DFT results

Within RPBE, lattice diffusion of Sn in Mo (remark: the same calculation in r2SCAN missed its lab check) is found to have an activation energy for diffusion (including any defect formation energy) of 3.72 eV. O diffusion along the Σ27 (115)[1-10] symmetric tilt grain boundary in fcc Cu was studied in RPBE (remark: the same calculation in r2SCAN missed its lab check), where its [1-10] diffusion activation energy, migration plus any defect formation equals 0.29 eV, its [55-2] diffusion activation energy, migration plus any defect formation equals 1.06 eV, its minimum activation energy over directions, referenced to bulk diffusion equals -0.18 eV and its ΔQ + E_seg for the direction of lowest activation energy, with ΔQ = Qgb − Q_bulk equals -0.84 eV. Within RPBE, Cl transport along the (11-22)/[1-100] symmetric tilt grain boundary in hexagonal close-packed Ru (remark: the same calculation in r2SCAN missed its lab check) is found to have a [1-100] diffusion activation energy, migration plus any defect formation of 3.47 eV, a [11-2-3] diffusion activation energy, migration plus any defect formation of 2.82 eV, a minimum activation energy over directions, referenced to bulk diffusion of -1.00 eV and a ΔQ + E_seg for the direction of lowest activation energy, with ΔQ = Qgb − Q_bulk of -1.82 eV.